First-principles data

GaEt3 adsorbed on Si(111), with one Cl on each top Si atom, molecularly adsorbed at 0.87 per nm² by r2SCAN+rVV10 => shortest nonbonded Ga···Cl distance between adsorbate Ga and surface Cl 3.17 Å